First-principles data

With rev-vdW-DF2, we obtain for the reaction NO* → N* + O* on Ru(0001) a N-O bond length in the transition state (breaking bond) of 1.62 Å, a transition-state imaginary-mode wavenumber with immobile slab atoms, sign dropped of 527 cm⁻¹, a net QTAIM charge on the adsorbate in the transition state of -1.14 e and a ZPE correction to the forward barrier of -0.06 eV.